First-principles data

We ran DFT (PBE) on tetragonal ordered Ta0.5Nb0.5C (space group No. 129) ((2+2) SL) and found that its N(E) within ~0.4 eV of EF is 0.338 states/eV per atom.